Computed values

According to HISS, H_i in amorphous InGaZnO4 with a low mass density of 5.53 g/cm³ (Δμ = 0 relative to ½H2, EF = CBM, sample 2 with 168 atoms) (remark: a learned potential made the glass; the activation energy is too high, to judge by measurements) has an E_f + Em (lowest formation energy, long-range migration barrier), q = +1 of 0.67 eV.